{"formula": "thermal ALD cycle W(C6H6)2 / purge / CH3OH / purge for W on W(110)", "case": "doses: 10 Pa for 2 s then 100 Pa for 10 s, with 5 s purges", "xc": "a mean-field microkinetic model on r2SCAN+rVV10//rev-vdW-DF2 (worse than guessing on published processes)", "remark": "this model missed its lab check; the model has no sink for the precursor's carbon, so any that stays limits growth; saturation is unsure, as dense layers rebuild the surface; no growth of W, with solid C favoured; that may be false, as this functional puts deposition too far uphill; the lack of growth may be false, as a ligand can't leave in the model", "net W growth per cycle (100 °C) [atoms/nm²]": 0.00}